Simulation summary

a single gas-phase pair of neutral Mo and Cs atoms (lowest electronic state found) was studied in scalar-relativistic r2SCAN, where its HOMO energy at 0.8 Å equals -3.87 eV, its HOMO energy at 0.9 Å equals -4.15 eV, its HOMO energy at 1 Å equals -4.28 eV, its HOMO energy at 1.1 Å equals -4.56 eV, its HOMO energy at 1.2 Å equals -4.35 eV and its HOMO energy at 1.3 Å equals -4.54 eV.
Within scalar-relativistic r2SCAN, an isolated pair of neutral Mo and Tl atoms (lowest electronic state found) is found to have a HOMO energy at 2.6 Å of -3.40 eV.
a single gas-phase pair of neutral Mg and Zr atoms (lowest electronic state found) was studied in scalar-relativistic r2SCAN, where its HOMO energy at 1.8 Å equals -3.14 eV, its HOMO energy at 2 Å equals -3.25 eV, its HOMO energy at 2.2 Å equals -3.35 eV, its HOMO energy at 2.4 Å equals -3.55 eV and its HOMO energy at 2.6 Å equals -3.57 eV.
Within scalar-relativistic r2SCAN, an isolated pair of neutral S and Ge atoms (lowest electronic state found) is found to have a HOMO energy at 1.8 Å of -6.92 eV.
Within scalar-relativistic r2SCAN, a single gas-phase pair of neutral Si and Ge atoms (lowest electronic state found) is found to have a HOMO energy at 1.1 Å of -7.57 eV, a HOMO energy at 1.2 Å of -7.25 eV, a HOMO energy at 1.3 Å of -6.94 eV, a HOMO energy at 1.4 Å of -6.64 eV, a HOMO energy at 1.5 Å of -6.38 eV and a HOMO energy at 1.6 Å of -6.15 eV.
a single gas-phase pair of neutral Zn and Ir atoms (lowest electronic state found) was studied in scalar-relativistic r2SCAN, where its HOMO energy at 0.8 Å equals -5.23 eV, its HOMO energy at 0.9 Å equals -5.12 eV, its HOMO energy at 1 Å equals -4.99 eV, its HOMO energy at 1.1 Å equals -4.86 eV, its HOMO energy at 1.2 Å equals -4.77 eV and its HOMO energy at 1.3 Å equals -4.72 eV.
Within scalar-relativistic r2SCAN, an isolated system of two neutral cesium atoms (lowest electronic state found) is found to have a HOMO energy at 1.4 Å of -2.50 eV, a HOMO energy at 1.5 Å of -2.84 eV, a HOMO energy at 1.6 Å of -2.86 eV, a HOMO energy at 1.8 Å of -3.01 eV, a HOMO energy at 2 Å of -2.72 eV and a HOMO energy at 2.2 Å of -2.56 eV.
a single gas-phase pair of neutral He and S atoms (lowest electronic state found) was studied in scalar-relativistic r2SCAN, where its HOMO energy at 2 Å equals -6.26 eV, its HOMO energy at 2.2 Å equals -6.30 eV, its HOMO energy at 2.4 Å equals -6.33 eV, its HOMO energy at 2.6 Å equals -6.35 eV and its HOMO energy at 2.8 Å equals -6.36 eV.
Within scalar-relativistic r2SCAN, an isolated system of two neutral chlorine atoms (lowest electronic state found) is found to have a HOMO energy at 1.6 Å of -6.42 eV, a HOMO energy at 1.8 Å of -7.10 eV and a HOMO energy at 2 Å of -7.62 eV.
an isolated pair of neutral K and Ga atoms (lowest electronic state found) was studied in scalar-relativistic r2SCAN, where its HOMO energy at 0.5 Å equals -3.53 eV, its HOMO energy at 0.6 Å equals -3.60 eV, its HOMO energy at 0.7 Å equals -3.39 eV, its HOMO energy at 0.8 Å equals -3.37 eV, its HOMO energy at 0.9 Å equals -3.37 eV and its HOMO energy at 1 Å equals -3.36 eV.
Within scalar-relativistic r2SCAN, an isolated pair of neutral N and Tc atoms (lowest electronic state found) is found to have a HOMO energy at 0.45 Å of -4.36 eV, a HOMO energy at 0.5 Å of -4.17 eV, a HOMO energy at 0.6 Å of -3.76 eV, a HOMO energy at 0.7 Å of -3.14 eV, a HOMO energy at 0.8 Å of -2.38 eV and a HOMO energy at 0.9 Å of -2.12 eV.
Within scalar-relativistic r2SCAN, a single gas-phase pair of neutral Ge and Kr atoms (lowest electronic state found) is found to have a HOMO energy at 2 Å of -3.90 eV, a HOMO energy at 2.2 Å of -4.04 eV, a HOMO energy at 2.4 Å of -4.16 eV, a HOMO energy at 2.6 Å of -4.28 eV and a HOMO energy at 2.8 Å of -4.38 eV.
an isolated pair of neutral Mg and Ca atoms (lowest electronic state found) was studied in scalar-relativistic r2SCAN, where its HOMO energy at 0.125 Å equals -3.39 eV, its HOMO energy at 0.15 Å equals -3.30 eV, its HOMO energy at 0.2 Å equals -2.15 eV, its HOMO energy at 0.25 Å equals -4.65 eV, its HOMO energy at 0.3 Å equals -5.80 eV and its HOMO energy at 0.35 Å equals -5.94 eV.
a single gas-phase pair of neutral He and W atoms (lowest electronic state found) was studied in scalar-relativistic r2SCAN, where its HOMO energy at 0.1 Å equals -5.08 eV, its HOMO energy at 0.125 Å equals -5.15 eV, its HOMO energy at 0.15 Å equals -5.13 eV, its HOMO energy at 0.2 Å equals -5.12 eV, its HOMO energy at 0.25 Å equals -5.16 eV and its HOMO energy at 0.3 Å equals -5.21 eV.
Within scalar-relativistic r2SCAN, an isolated pair of neutral Li and Ge atoms (lowest electronic state found) is found to have a HOMO energy at 0.7 Å of -5.39 eV, a HOMO energy at 0.8 Å of -5.20 eV, a HOMO energy at 0.9 Å of -5.00 eV, a HOMO energy at 1 Å of -4.81 eV, a HOMO energy at 1.1 Å of -4.60 eV and a HOMO energy at 1.2 Å of -4.41 eV.
Within scalar-relativistic r2SCAN, a single gas-phase pair of neutral Mg and Sb atoms (lowest electronic state found) (remark: the basis may hold a barely bound electron too tightly) is found to have a HOMO energy at 0.4 Å of 0.12 eV.
a single gas-phase pair of neutral C and As atoms (lowest electronic state found) was studied in scalar-relativistic r2SCAN, where its HOMO energy at 0.9 Å equals -3.80 eV, its HOMO energy at 1 Å equals -5.23 eV, its HOMO energy at 1.1 Å equals -6.31 eV, its HOMO energy at 1.2 Å equals -7.00 eV, its HOMO energy at 1.3 Å equals -7.46 eV and its HOMO energy at 1.4 Å equals -7.77 eV.
Within scalar-relativistic r2SCAN, an isolated pair of neutral Ti and Rb atoms (lowest electronic state found) is found to have a HOMO energy at 1.2 Å of -3.54 eV, a HOMO energy at 1.3 Å of -3.51 eV, a HOMO energy at 1.4 Å of -3.31 eV, a HOMO energy at 1.5 Å of -3.19 eV, a HOMO energy at 1.6 Å of -3.07 eV and a HOMO energy at 1.8 Å of -2.94 eV.
Within scalar-relativistic r2SCAN, a single gas-phase pair of neutral Li and As atoms (lowest electronic state found) is found to have a HOMO energy at 0.8 Å of -6.64 eV, a HOMO energy at 0.9 Å of -6.40 eV, a HOMO energy at 1 Å of -6.16 eV, a HOMO energy at 1.1 Å of -5.92 eV, a HOMO energy at 1.2 Å of -5.69 eV and a HOMO energy at 1.3 Å of -5.49 eV.
a single gas-phase pair of neutral Si and Ir atoms (lowest electronic state found) was studied in scalar-relativistic r2SCAN, where its HOMO energy at 0.25 Å equals -3.43 eV, its HOMO energy at 0.3 Å equals -4.17 eV, its HOMO energy at 0.35 Å equals -4.38 eV, its HOMO energy at 0.4 Å equals -4.21 eV, its HOMO energy at 0.45 Å equals -4.38 eV and its HOMO energy at 0.5 Å equals -4.78 eV.
a single gas-phase pair of neutral Ar and Hg atoms (lowest electronic state found) was studied in scalar-relativistic r2SCAN, where its HOMO energy at 2.2 Å equals -5.55 eV, its HOMO energy at 2.4 Å equals -5.99 eV, its HOMO energy at 2.6 Å equals -6.32 eV, its HOMO energy at 2.8 Å equals -6.56 eV, its HOMO energy at 3 Å equals -6.72 eV and its HOMO energy at 3.25 Å equals -6.85 eV.
Within scalar-relativistic r2SCAN, an isolated pair of neutral Cl and Ni atoms (lowest electronic state found) is found to have a HOMO energy at 0.2 Å of -4.13 eV, a HOMO energy at 0.25 Å of -4.03 eV, a HOMO energy at 0.3 Å of -3.72 eV, a HOMO energy at 0.35 Å of -2.42 eV, a HOMO energy at 0.4 Å of -2.20 eV and a HOMO energy at 0.45 Å of -2.05 eV.
Within scalar-relativistic r2SCAN, a single gas-phase pair of neutral Se and Hg atoms (lowest electronic state found) is found to have a HOMO energy at 0.8 Å of -3.29 eV, a HOMO energy at 0.9 Å of -5.43 eV, a HOMO energy at 1 Å of -7.05 eV, a HOMO energy at 1.1 Å of -6.73 eV, a HOMO energy at 1.2 Å of -6.49 eV and a HOMO energy at 1.3 Å of -6.31 eV.
Within scalar-relativistic r2SCAN, a single gas-phase pair of neutral V and Pb atoms (lowest electronic state found) is found to have a HOMO energy at 1.3 Å of -4.67 eV, a HOMO energy at 1.4 Å of -4.54 eV, a HOMO energy at 1.5 Å of -4.35 eV, a HOMO energy at 1.6 Å of -4.04 eV, a HOMO energy at 1.8 Å of -4.51 eV and a HOMO energy at 2 Å of -4.29 eV.